monoclinic PdBa₆N (#12), neutral v_Ba defect (14-fold site), 32-atom cell
functional: HSE06
density of states within about 0.4 eV of the Fermi energy: 0.812 states/eV per atom

trigonal Zn₃NiRh₂ (#164), Ga_Zn defect (next to 1 Ni, 7 Rh and 6 Zn), 1 in 18
functional: HISS
density of states within about 0.4 eV of the Fermi energy: 0.234 states/eV per atom

tetragonal Cu₂PtMn (#119), Au_Cu defect (site 1 of 2), 1 in 16
functional: r²SCAN
density of states within about 0.4 eV of the Fermi energy: 0.273 states/eV per atom
spin polarisation of the electronic states near the Fermi level: 4.31 %
total spin magnetic moment of the cell: 0.200 μ_B
maximum atom-resolved spin moment: 4.071 μ_B

trigonal Ag₃Co₄Ir (11-20) surface (#156), 4.0 Å film
functional: HSE06
workfunction: 4.20 eV

tetragonal PdPt₂ (110) surface (#139), 3.9 Å film
functional: PBEsol
surface energy: 2.18 J/m²

triclinic V₂SeS₃N₆Cl₄ (#1)
functional: r2SCAN+D3(BJ)
theoretical Eg: 0.81 eV

InAlPSb (P3m1)
functional: r²SCAN
a: 4.217 Å
unit-cell parameter c: 7.081 Å

tetragonal Al₅Co₄Mn (#123)
functional: LDA
density of states within about 0.2 eV of the Fermi energy: 0.532 states/eV per atom
spin polarisation of the electronic states near the Fermi level: -11.23 %
maximum atom-resolved spin moment: 2.373 μ_B

Sn₆Au₂Pd, (100) thin film, about 10 Å thick (on the ordered crystal's own axes), with In for the outermost Sn
functional: HSE06
workfunction: 4.25 eV

trigonal AlGa₅N₅As (#143), In_Ga defect (site 3 of 3), 6.67% In
functional: r²SCAN
median of the energy distribution of optical transitions: 6.555 eV

SrScHfPt2 (I-4m2), (100) surface, 4.5 Å film
functional: HSE06
workfunction: 2.98 eV

IrRhAl2 (Fm-3m)
functional: HSE06
density of states within about 0.2 eV of the Fermi energy: 0.209 states/eV per atom
mean Fermi speed: 5.987 10⁵ m/s

cubic GaAuZr₆ (#200), neutral v_Ga defect, 32-atom cell
functional: HISS
density of states within about 0.4 eV of the Fermi energy: 0.694 states/eV per atom

monoclinic TiHf₂GeO₈ (#10), neutral v_O defect (next to 2 Ge and 1 Hf), 24-atom cell, from the pure elements
functional: PBEsol
formation energy: 4.80 eV

ScInGa2O6 (Cm), N substituting for O (next to 3 Ga), 1 in 18
functional: r²SCAN
total spin magnetic moment of the cell: 1 μ_B
maximum atom-resolved spin moment: 0.735 μ_B

tetragonal GaPtTiLi (#129)
functional: PBEsol+DMFT
max. long-lived d moment (PM state): 0.102 μ_B
max. instantaneous d moment: 1.605 μ_B
quasiparticle mass enhancement factor m*/mb: 1.137